Crystal	Space group	Case	Method	Remark	Enthalpy of formation [eV atom⁻¹]	measured
hexagonal yttrium disilicide	-	-	r²SCAN	-	-0.56	-
Co$_{8}$NiPd	Pmmn	(2+2) SL	GGA-PBEsol	-	0.04	-
Mo2NiPt	Pmm2	3 + 3 superlattice	GGA-PBEsol	-	-0.17	-
CsKAu2Cl8	P-1	2 + 2 superlattice	HSE	-	-1.00	-
Rb$_{2}$CaMgSb$_{2}$	P$\bar{4}$m2	-	DFT-LDA	doubtful: it includes the strain energy of another functional's geometry	-0.73	-
ordered In$_{0.5}$Ga$_{0.5}$VO$_{4}$	P2	(1+1) SL	GGA-PBEsol	-	-2.12	-
Y4PdAuPb2	P-1	2 + 2 superlattice	AM05	doubtful: it includes the strain energy of another functional's geometry	-0.69	-
SrNiSn	C2/m	-	r²SCAN	-	-0.49	-
ordered Cd$_{0.5}$Hg$_{0.5}$Ru$_{2}$P	C2/m	(2+2) SL	r²SCAN	-	-0.26	-
AgNi	Cmmm	-	WC	-	0.20	-
ordered ZrCuSi$_{0.5}$Ge$_{0.5}$P	P$\bar{4}$m2	(1+1) SL	PET-OMAD-S (machine-learned potential)	-	-0.80	-
RuC$_{2}$	Pmmn	-	r²SCAN	-	0.48	-
Ca$_{2}$MoSeO$_{8}$	I$\bar{4}$	(1+1) SL	HSE	-	-2.16	-
CuNiAlB2	Cmmm	2 + 2 superlattice	r²SCAN	-	0.01	-
Y2SnGe	C2/m	4 + 4 superlattice	MACE-MPA-0 (machine-learned potential)	-	-0.82	-
YPtNiIn	P63mc	-	TPSS	doubtful: it includes the strain energy of another functional's geometry	-0.67	-
YIrAs	I4$_{1}$md	-	SCAN	doubtful: it includes the strain energy of another functional's geometry	-1.16	-
Zr3Cu2In	P4/mmm	-	GGA-PBEsol	-	-0.22	-
ordered ScPtPdZn$_{0.5}$Cd$_{0.5}$	P$\bar{4}$m2	(1+1) SL	r²SCAN	-	-0.90	-
YZrNi$_{2}$Al	Imm2	-	PET-OMat-S (machine-learned potential)	-	-0.50	-
MgZnC	R$\bar{3}$m	(4+4) SL	GGA-PBEsol	-	0.45	-
Au$_{2}$In$_{2}$Sb	P$\bar{3}$m1	-	rMS-RPBEl	doubtful: it includes the strain energy of another functional's geometry	-0.15	-
Sr3Ca3SeTeS4	P1	1 + 1 superlattice	BLYP	doubtful: it includes the strain energy of another functional's geometry	-2.13	-
YTaIr$_{2}$Sb$_{2}$	Pmn2$_{1}$	-	r²SCAN	-	-0.89	-
ordered GeAs$_{0.5}$P$_{0.5}$	Aem2	(2+2) SL	GGA-PBEsol	-	0.00	-
Au$_{2}$InSn	P$\bar{6}$m2	(1+1) SL	RPA@r²SCAN	-	-0.18	-
Mo$_{2}$RhCo	P4/mmm	-	BEEF-vdW	doubtful: it includes the strain energy of another functional's geometry	-0.03	-
ordered Ta$_{1.5}$Nb$_{1.5}$Te	R$\bar{3}$	(2+2) SL	r²SCAN	-	-0.09	-
ordered Mg$_{0.5}$Cd$_{0.5}$Te	P4/mmm	-	GGA-PBEsol	-	-0.53	-
AuAl	P2$_{1}$/m	-	HSE	-	-0.41	AuAl (phase not stated): formation enthalpy -77.4 kJ/mol (assumed ordered)
AlSe (aluminum monoselenide)	I4/mmm	-	r²SCAN	-	-0.62	-
Ti2GaO	P63/mmc	-	GGA-PBEsol	-	-1.58	-